DFT (r2SCAN) run on Y4Pd3Pt (space group Pmm2) finished: N(E_F) with SOC = 0.65 per eV per atom